Relaxed structures from a DFT study of Ta on Si's site in SiGe (F-43m); an ordered alloy

They can include metastable forms, forms that only their symmetry keeps from distorting, and reference structures, such as a clean host or a free molecule. Many lattices were held, and may come from another functional. Learned potentials proposed many of the starting structures, and made any amorphous part.

A supercell with the defect (108 Ge, 107 Si and 1 Ta atoms, net moment 1 μB), relaxed in HSE06:
216
Lattice="-0.0001 0 -16.6403 16.6402 0 0.0001 0 -16.6402 0" pbc="T T T"
Ge 2.767 -13.866 -16.637
Ge 0.007 -5.547 -16.636
Ge 2.834 -2.833 -16.561
Ge 13.865 -2.767 -16.637
Ge 5.547 -0.008 -16.636
Ge 16.573 -16.573 -16.55
Si 6.933 -15.255 -15.254
Si 12.48 -15.254 -15.252
Si 4.16 -12.481 -15.254
Si 9.707 -12.479 -15.253
Si 15.254 -12.48 -15.252
Si 1.387 -9.707 -15.254
Si 6.934 -9.707 -15.253
Si 12.48 -9.707 -15.253
Si 4.16 -6.934 -15.252
Si 9.707 -6.935 -15.253
Si 15.255 -6.933 -15.254
Si 6.935 -4.16 -15.252
Si 12.48 -4.16 -15.254
Si 9.707 -1.387 -15.254
Si 1.389 -15.224 -15.212
Si 1.388 -4.186 -15.217
Si 4.187 -1.388 -15.216
Si 15.223 -1.388 -15.212
Ge 5.546 -13.868 -13.867
Ge 11.094 -13.865 -13.868
Ge 2.775 -11.092 -13.866
Ge 8.32 -11.093 -13.866
Ge 13.865 -11.095 -13.868
Ge 0 -8.322 -13.866
Ge 5.549 -8.32 -13.868
Ge 11.093 -8.321 -13.867
Ge 8.32 -5.549 -13.867
Ge 13.868 -5.546 -13.867
Ge -0.002 -2.776 -13.852
Ge 11.091 -2.775 -13.866
Ge 2.777 0.001 -13.851
Ge 8.322 0 -13.866
Ge -0.002 -13.843 -13.838
Ge 2.776 -5.569 -13.841
Ge 5.57 -2.777 -13.84
Ge 13.842 0.001 -13.837
Si 4.163 -15.251 -12.475
Si 9.707 -15.252 -12.481
Si 15.25 -15.251 -12.472
Si 1.39 -12.464 -12.464
Si 6.933 -12.48 -12.481
Si 12.479 -12.479 -12.48
Si 4.162 -9.706 -12.481
Si 9.707 -9.707 -12.48
Si 15.252 -9.707 -12.482
Si 1.384 -6.948 -12.466
Si 6.934 -6.934 -12.48
Si 12.48 -6.934 -12.482
Si 4.163 -4.163 -12.473
Si 9.707 -4.162 -12.481
Si 15.251 -4.163 -12.475
Si 1.386 -1.387 -12.474
Si 6.949 -1.384 -12.465
Si 12.463 -1.39 -12.463
Ge 11.083 -16.637 -11.085
Ge 2.775 -13.863 -11.09
Ge 8.321 -13.865 -11.095
Ge 13.863 -13.863 -11.09
Ge 5.548 -11.092 -11.095
Ge 11.093 -11.093 -11.093
Ge 16.637 -11.083 -11.086
Ge 2.776 -8.328 -11.088
Ge 8.32 -8.32 -11.093
Ge 13.865 -8.321 -11.096
Ge -0.001 -5.551 -11.09
Ge 5.55 -5.55 -11.09
Ge 11.093 -5.549 -11.096
Ge 2.774 -2.775 -11.091
Ge 8.328 -2.777 -11.088
Ge 13.863 -2.776 -11.09
Ge -0.001 0.001 -11.09
Ge 5.55 0.001 -11.09
Si 1.387 -15.251 -9.707
Si 6.937 -15.251 -9.707
Si 12.477 -15.251 -9.706
Si 4.162 -12.477 -9.707
Si 9.707 -12.48 -9.707
Si 15.251 -12.477 -9.706
Si 1.387 -9.705 -9.708
Si 6.934 -9.707 -9.707
Si 12.48 -9.707 -9.707
Si 4.162 -6.936 -9.707
Si 9.707 -6.934 -9.707
Si 15.251 -6.937 -9.707
Si 1.387 -4.162 -9.707
Si 6.936 -4.162 -9.707
Si 12.477 -4.162 -9.707
Si 4.162 -1.387 -9.707
Si 9.705 -1.387 -9.708
Si 15.251 -1.387 -9.707
Ge 8.33 -16.637 -8.328
Ge -0.001 -13.863 -8.323
Ge 5.55 -13.864 -8.323
Ge 11.092 -13.865 -8.318
Ge 2.777 -11.082 -8.329
Ge 8.32 -11.093 -8.32
Ge 13.865 -11.093 -8.318
Ge 5.548 -8.321 -8.318
Ge 11.093 -8.321 -8.321
Ge 16.637 -8.33 -8.327
Ge 13.863 -5.55 -8.324
Ge 2.775 -5.55 -8.323
Ge 8.321 -5.548 -8.318
Ge -0.002 -2.775 -8.323
Ge 5.55 -2.775 -8.323
Ge 11.081 -2.777 -8.329
Ge 2.775 0.001 -8.323
Ge 13.863 0.001 -8.323
Si 1.384 -12.463 -6.951
Si 12.462 -1.384 -6.951
Si 4.163 -15.251 -6.941
Si 9.707 -15.252 -6.932
Si 15.251 -15.251 -6.938
Si 6.934 -12.479 -6.933
Si 12.48 -12.48 -6.932
Si 4.162 -9.706 -6.932
Si 9.707 -9.707 -6.934
Si 15.252 -9.707 -6.932
Si 1.389 -6.949 -6.949
Si 6.933 -6.933 -6.932
Si 12.479 -6.934 -6.933
Si 4.162 -4.163 -6.938
Si 9.706 -4.162 -6.932
Si 15.251 -4.164 -6.941
Si 1.386 -1.387 -6.941
Si 6.949 -1.39 -6.95
Ge 2.776 -13.842 -5.577
Ge 16.638 -5.57 -5.573
Ge 2.775 -2.775 -5.562
Ge 13.842 -2.776 -5.578
Ge 5.571 0.001 -5.574
Ge 16.638 0.002 -5.561
Ge 8.32 -13.864 -5.547
Ge 13.868 -13.868 -5.546
Ge 0 -11.092 -5.548
Ge 5.548 -11.094 -5.546
Ge 11.093 -11.094 -5.547
Ge 2.774 -8.321 -5.547
Ge 8.32 -8.32 -5.548
Ge 13.865 -8.32 -5.546
Ge 5.546 -5.546 -5.545
Ge 11.093 -5.549 -5.546
Ge 8.321 -2.775 -5.547
Ge 11.092 0.001 -5.548
Si 6.935 -15.254 -4.162
Si 12.481 -15.255 -4.16
Si 1.388 -15.224 -4.201
Si 4.16 -12.48 -4.162
Si 9.707 -12.479 -4.16
Si 15.255 -12.481 -4.159
Si 1.387 -9.707 -4.16
Si 6.934 -9.706 -4.16
Si 12.48 -9.708 -4.16
Si 4.159 -6.932 -4.159
Si 9.706 -6.934 -4.16
Si 15.254 -6.935 -4.161
Si 1.387 -4.188 -4.199
Si 6.933 -4.159 -4.159
Si 12.479 -4.16 -4.162
Si 4.189 -1.387 -4.199
Si 9.707 -1.387 -4.16
Si 15.222 -1.388 -4.202
Ge 2.842 -16.57 -2.858
Ge 16.568 -2.843 -2.86
Ge 0.008 -13.867 -2.777
Ge 5.562 -13.853 -2.773
Ge 11.093 -13.866 -2.775
Ge 2.774 -11.093 -2.774
Ge 8.323 -11.09 -2.775
Ge 13.867 -11.093 -2.775
Ge 0 -8.321 -2.773
Ge 5.547 -8.32 -2.774
Ge 11.089 -8.324 -2.775
Ge 13.852 -5.562 -2.773
Ge 2.768 -5.546 -2.775
Ge 8.321 -5.548 -2.774
Ge 5.546 -2.768 -2.776
Ge 11.093 -2.774 -2.774
Ge 8.321 0 -2.773
Ge 13.867 -0.008 -2.777
Si 9.707 -15.253 -1.387
Si 4.177 -15.237 -1.377
Si 15.239 -15.239 -1.393
Si 1.387 -12.479 -1.387
Si 6.942 -12.472 -1.384
Si 12.472 -12.472 -1.39
Si 4.161 -9.707 -1.386
Si 9.706 -9.707 -1.387
Si 15.253 -9.707 -1.386
Si 1.387 -6.934 -1.387
Si 6.94 -6.94 -1.389
Si 12.471 -6.942 -1.384
Si 4.174 -4.173 -1.391
Si 9.707 -4.161 -1.386
Si 15.236 -4.177 -1.378
Ta 1.377 -1.38 -1.395
Si 6.934 -1.387 -1.387
Si 12.479 -1.387 -1.387
Ge 8.321 -13.866 0.001
Ge 13.853 -13.853 -0.001
Ge 0 -11.093 0
Ge 5.547 -11.092 0.001
Ge 11.09 -11.09 0.001
Ge 2.774 -8.32 0
Ge 8.323 -8.323 0.001
Ge 13.866 -8.321 0.001
Ge 5.56 -5.559 0.001
Ge 11.091 -5.548 0.002
Ge 8.32 -2.774 0
Ge 11.093 0.001 0
